DFT results

Formula	Case	Method	Remark	Result
bare α-Al2O3(0001)	ordered monolayer of the carboxylic acid C19H38O2 (R-COOH → RCOO* + H*, R = octadecyl, H* on a surface anion), 3.41 molecules per nm², 2 per cell	BEEF-vdW on rev-vdW-DF2 geometries	this kind of calculation missed its lab check; such changes were mostly too negative	vacuum level shift ΔE<sub>vac</sub> on coating, excluding band bending -0.68 eV
bare monoclinic HfO2(-111)	ordered monolayer of the carboxylic acid C19H38O2 (R-COOH → RCOO* + H*, R = octadecyl, H* on a surface anion), 4.58 molecules per nm², 2 per cell	r2SCAN+rVV10 on rev-vdW-DF2 geometries	this kind of calculation missed its lab check; such changes were mostly too negative	vacuum level shift ΔE<sub>vac</sub> on coating, excluding band bending -1.51 eV
bare Ru(0001) surface	ordered monolayer of the alkyne C6H10 (R-C≡CH → RCC* + ½ H2, R = butyl), coverage 4.54 molecules nm⁻², 2 per surface cell	optB88-vdW on rev-vdW-DF2 geometries	this kind of calculation missed its lab check; such changes were mostly too negative; noisy by about 0.05 eV	work function shift relative to the uncoated surface -1.34 eV
bare Cu(100) surface	ordered monolayer of the carboxylic acid C5H10O2 (R-COOH → RCOO* + ½ H2, R = butyl), coverage 3.94 molecules nm⁻², 1 per surface cell	rev-vdW-DF2	this kind of calculation missed its lab check; such changes were mostly too negative	work function shift relative to the uncoated surface -0.84 eV
bare W(110)	ordered monolayer of the thiol C7H8S (R-SH → RS* + ½ H2, R = benzyl), 4.04 molecules per nm², 2 per cell	optB88-vdW on rev-vdW-DF2 geometries	this kind of calculation missed its lab check; such changes were mostly too negative; noisy by about 0.05 eV	work function shift relative to the uncoated surface -1.53 eV
bare Ta(110) surface	ordered monolayer of the carboxylic acid C13H26O2 (R-COOH → RCOO* + ½ H2, R = dodecyl), coverage 3.72 molecules nm⁻², 2 per surface cell	rev-vdW-DF2	this kind of calculation missed its lab check; such changes were mostly too negative; a carboxylate has bent over, and binds through its carbon too	work function shift relative to the uncoated surface -1.37 eV
(0001) plane of low quartz (α-SiO<sub>2</sub>) with a silanol number of 9.7 OH/nm² (all geminal)	ordered monolayer of the aminosilane C16H37NSi (O-H* + R-SiMe2(NMe2) → O-SiMe2R* + HNMe2, R = dodecyl), coverage 3.25 molecules nm⁻², 2 per surface cell	optB88-vdW on rev-vdW-DF2 geometries	this kind of calculation missed its lab check; such changes were mostly too negative	vacuum level shift ΔE<sub>vac</sub> on coating, excluding band bending -1.35 eV
Si(111) with every atop Si site capped by one H atom	ordered monolayer of the alkene C10H20 (Si-H* + R-CH=CH2 → Si-CH2CH2R*, R = octyl), coverage 5.21 molecules nm⁻², 2 per surface cell	r2SCAN+rVV10 on rev-vdW-DF2 geometries	this kind of calculation missed its lab check; such changes were mostly too negative	vacuum level shift ΔE<sub>vac</sub> on coating, excluding band bending -0.89 eV
clean TiN(100)	ordered monolayer of the alkyne C14H26 (R-C≡CH → RCC* + ½ H2, R = dodecyl), coverage 4.48 molecules nm⁻², 2 per surface cell	rev-vdW-DF2	this kind of calculation missed its lab check; such changes were mostly too negative	work function shift relative to the uncoated surface 0.65 eV
bare Mo(110)	ordered monolayer of the carboxylic acid C13H23F3O2 (R-COOH → RCOO* + ½ H2, R = 12,12,12-trifluorododecyl), 4.77 molecules per nm², 1 per cell	optB88-vdW on rev-vdW-DF2 geometries	this kind of calculation missed its lab check; such changes were mostly too negative; noisy by about 0.05 eV; a carboxylate has bent over, and binds through its carbon too	work function shift relative to the uncoated surface 0.61 eV
clean Cu<sub>2</sub>O(111)	ordered monolayer of the phosphonic acid C18H39O3P (R-PO(OH)2 → RPO3H* + H*, R = octadecyl, H* on a surface anion), coverage 4.84 molecules nm⁻², 3 per surface cell	rev-vdW-DF2	this kind of calculation missed its lab check; such changes were mostly too negative; a non-stoichiometric surface may be more stable; not every molecule is bonded to the surface; protons moved, so the layer isn't quite the equation's product; includes a rearrangement of the surface	vacuum level shift ΔE<sub>vac</sub> on coating, excluding band bending -1.17 eV
bare Co(0001) surface	ordered monolayer of the phosphonic acid C11H25O3P (R-PO(OH)2 → RPO3H* + ½ H2, R = undecyl), coverage 4.76 molecules nm⁻², 1 per surface cell	r2SCAN+rVV10 on rev-vdW-DF2 geometries	this kind of calculation missed its lab check; such changes were mostly too negative	work function shift relative to the uncoated surface -1.78 eV
bare rutile SnO2(110)	ordered monolayer of the thiol C8H18S (R-SH → RS* + H*, R = octyl, H* on a surface anion), coverage 4.66 molecules nm⁻², 2 per surface cell	rev-vdW-DF2	this kind of calculation missed its lab check; sensitive to the slab's thickness; such changes were mostly too negative; the slab's gap closes, so charge may pass between its sides	vacuum level shift ΔE<sub>vac</sub> on coating, excluding band bending -2.65 eV
bare monoclinic WO3(001)	ordered monolayer of the amine C6H7N (R-NH2 → RNH2*, R = phenyl), 1.84 molecules per nm², 1 per cell	BEEF-vdW on rev-vdW-DF2 geometries	this kind of calculation missed its lab check; such changes were mostly too negative	vacuum level shift ΔE<sub>vac</sub> on coating, excluding band bending -1.05 eV
bare anatase TiO2(101)	ordered monolayer of the thiol C12H23F3S (R-SH → RS* + H*, R = 12,12,12-trifluorododecyl, H* on a surface anion), 3.45 molecules per nm², 2 per cell	rev-vdW-DF2	this kind of calculation missed its lab check; such changes were mostly too negative; protons moved, so the layer isn't quite the equation's product	vacuum level shift ΔE<sub>vac</sub> on coating, excluding band bending -0.37 eV